Computed values

Calculations on Gd on Al's site in GaAl7N8 (space group Cm) (an ordered alloy, on the 2a site with 4 N neighbours at a mean 1.90 Å, in the growth that favours it most, with chemical potentials relative to the elements of -2.37 eV for Gd and -1.98 eV for Al) with r²SCAN with HSE06 band edges + a polaron self-interaction correction (remark: not converged with the cell's size; the guest's 4f shell is frozen; not checked against measurements) yield a defect formation energy ΔHD,q (q = +1, EF = EV) of 1.80 eV. Calculations on an ordered monolayer of the phosphonic acid C6H6F9O3P (R-PO(OH)2 → RPO3H* + ½ H2, R = 1H,1H,2H,2H-perfluorohexyl) on clean Cu(100) (1-molecule cell, 2.25 molecules/nm²) with rev-vdW-DF2 yield a n(gauche) for the tail bonds of 0 per cell, an average number of bonds to the surface of 4 per molecule and a mean bonding distance between oxygen in the molecule and copper in the surface of 2.15 Å. With HSE06 ΔSCF on r²SCAN+rVV10 geometries, we obtain for a C atom (bonded to 2 H, C and Ga; one of 3 alike) of intact adsorbed GaEt3 on bare anatase TiO2(101) (coverage 0.86 per nm²) (remark: its lab check passed, but had no case like this) a C 1s binding energy (referenced to the vacuum level of the adsorbate-free surface, calibrated to one measured line) of 288.49 eV. With binary-encounter-Bethe (BEB) theory on G0W0 levels//ωB97X-D3(BJ), we obtain for gaseous CHFBr (name: bromofluoromethyl radical) (remark: not checked against measurements) a total electron-impact ionization cross section at 70 eV of 7.28 Å², a total electron-impact ionization cross section at 100 eV of 7.16 Å², a total electron-impact ionization cross section at 200 eV of 5.80 Å², a total electron-impact ionization cross section at 500 eV of 3.47 Å² and a total electron-impact ionization cross section at 1000 eV of 2.12 Å². With DFT (r2SCAN), we obtain for an O atom (bonded to 1 Ga and 3 Zn; 3.09 Å from the defect) at an O vacancy holding one H (charge +1; as H on metal; the missing O was bonded to 2 Ga and 1 Zn; nearest metals Ga at 1.8 Å, Ga at 1.9 Å, Zn at 2.6 Å, Zn at 2.9 Å and Ga at 3.3 Å) in amorphous Ga-Zn oxide (Ga:Zn = 1:1) (remark: such values missed their lab check; a learned potential made the glass) a ¹⁷O QCC (C_Q) of 2.09 MHz and a quadrupole asymmetry parameter η of 0.62. With ωB97X-D3(BJ), we obtain for the gas-phase silylation MoHCp(CO)3 + SiH4 → MoH(SiH3)(CO)3 + CpH (remark: a species has a lower, rearranged form; an atom bridges the metal and another atom in the product) a reaction entropy ΔSr (298 K, 1 bar) of 43.5 J/(mol K) and a change in zero-point energy on reaction of 2.5 kJ/mol. Calculations on the reaction MoO2Br2* → MoOBr2* + O* on Si-terminated tetragonal MoSi2(112) precovered with 8.1 Cl per nm² (1.24 nm² cell) with RPBE//rev-vdW-DF2 (remark: the layer has a lower arrangement that the search missed; the surface itself rearranges; the layer rearranges into a higher form than its reference, and a lower one may exist; may include a further rebuilding of the surface; any barrier to entering the layer is left out) yield an apparent activation barrier, referenced to the gas-phase reactant of 2.20 eV. With RPBE + transition-state theory with r²SCAN vibrations, we obtain for the Si vacancy on Si-terminated MnP-type PdSi(001) (ideal cut, lowest-energy termination) (remark: the same calculation in r2SCAN missed its lab check on pure metals' adatoms; its lowest form is 2 × Si vacancy plus Si adatom; a lower path may exist; a lower form of the defect may exist; may depend on the cell's size; may not be converged with the cell's size; this ideal face wouldn't be stable in equilibrium) a base-10 logarithm of the defect diffusion coefficient (cm²/s) across [010] at 300 °C of -11.2.